Compound & Case & Functional & Remark & net number of Ni atoms deposited per unit area per cycle at 100 °C [atoms/nm²] & net number of Si atoms deposited per unit area per cycle at 100 °C [atoms/nm²] \\
\hline
thermal ALD cycle Ni(CH₂CHCH₂)₂ → purge → SiH₄ → purge → H₂ → purge for NiSi₂ on the Si-terminated (111) surface of NiSi₂ & doses: 10 Pa for 2 s then 100 Pa for 10 s then 100 Pa for 10 s, with 5 s purges & a mean-field microkinetic model on RPBE//rev-vdW-DF2 (worse than guessing on published processes) & this model missed its lab check; growth from the precursor alone may be false; the model has no sink for the precursor's carbon, so any that stays limits growth; saturation is unsure, as dense layers rebuild the surface; no growth of NiSi2; that may be false, as this functional puts deposition too far uphill & 0.0057 & 0.00 \\